6L WS2 with AbA/CaC/BcB/CaC/AbA/BcB stacking, stacking listed bottom to top, anions in uppercase
functional: rev-vdW-DF2 with spin-orbit coupling
remark: not checked against measurements
proportion of the valence-band-edge state localised in layer 6 from the bottom: 14 %
conduction band edge at a fraction 0.53 of the path from Γ to K with respect to the vacuum level above the slab: -4.539 eV
layer-resolved CBM weight (layer 1, numbered bottom to top): 5 %
layer-resolved CBM weight (layer 2, numbered bottom to top): 21 %
layer-resolved CBM weight (layer 3, numbered bottom to top): 42 %
layer-resolved CBM weight (layer 4, numbered bottom to top): 24 %

a-InGaZnO (In:Ga:Zn = 3:1:1), O atom (bonded to 2 In and 1 Zn; 3.02 Å from the defect) at an O vacancy with one H 3.9 Å away (charge -1; as H on metal; the missing O was bonded to 2 In and 1 Zn; the metals nearest to the vacant site are Ga at 1.1 Å, Zn at 1.8 Å, Zn at 2.0 Å, In at 3.3 Å and Zn at 3.4 Å)
functional: r²SCAN
remark: not checked against measurements; a learned potential made the glass; it may ionize in a larger cell; metals trap two of the electrons, and in HSE06 such forms are almost never as stable as charge +1; without the cell's charged background, about 0.2 eV higher per unit of positive charge; with the core hole its sign may differ
ΔEB(O 1s, initial state) with respect to the pristine-film O average: -0.61 eV
initial-state O 1s core-level binding energy shift relative to the same atom in the defect-free structure: -0.07 eV